Calculated properties

| formula | space group | functional | theoretical density [g/cm^3] | decomposition energy ΔE_d (compound minus competing phases) [meV per atom] | E_coh per atom [eV per atom] |
|---|---|---|---|---|---|
| rhombohedral Ba2AgO2Br | R-3m, rhombohedral | r2SCAN+rVV10 | 5.14 | 27 | 4.64 |
| hexagonal Tl3BO3 | P6_3/m, hexagonal | r2SCAN meta-GGA | 7.94 | -44 | 4.45 |